Crystal & Space group & System & Functional & Remark & Result \\
\hline
CuAu-ordered GaAlAs2 & P-4m2 & interstitial Cl, an ordered alloy & r²SCAN & - & chlorine Bader net charge at a total defect charge of +1 -0.72 e; chlorine Bader net charge at a total defect charge of -1 -0.96 e \\
diamond-cubic Ge & Fd-3m & Cl_Ge & r²SCAN & this charge state isn't settled & chlorine Bader net charge at a total defect charge of -2 -0.66 e \\
Dy2O3 & Ia-3 & interstitial Cl & r²SCAN & - & chlorine Bader net charge at a total defect charge of +1 0.02 e \\